DFT results

AsCa$_2$I (space group R$\bar{3}$m), F$_\text{i}^{0}$ center, 28-atom simulation cell, with respect to the elemental phases; DFT-LDA (remark: doubtful: it includes the strain energy of another functional's geometry); E$_{form}$ -3.32 eV
MnNi$_3$S$_4$ (space group P$\bar{4}$3m), As$_\text{S}$ center, sublattice concentration 1/16; hybrid DFT (HSE06); D(E) averaged from about 0.4 eV below to about 0.4 eV above E$_F$ 0.326 states/eV per atom